DFT results

DFT (r2SCAN) gives an O atom (neighbours Zn at 1.88 Å (which has 4 O), Zn at 1.96 Å (4 O), Zn at 2.00 Å (3 O), Zn at 2.02 Å (4 O); 3.57 Å from the defect) at an O vacancy holding one H (charge -1; as H on metal; the missing O was bonded to 1 In, 1 Ga and 2 Zn; nearest metals Zn at 1.7 Å, Zn at 1.8 Å, Ga at 1.8 Å, In at 2.6 Å and Zn at 3.3 Å) in InGaZnO4 quenched into the amorphous state at 270 K ps⁻¹ (remark: such values missed their lab check; a learned potential made the glass; it may ionize in a larger cell; metals trap two of the electrons, and in HSE06 such forms are almost never as stable as charge +1) an electric quadrupole coupling constant C_Q of the O-17 nucleus of 3.58 MHz and a ηQ of 0.50.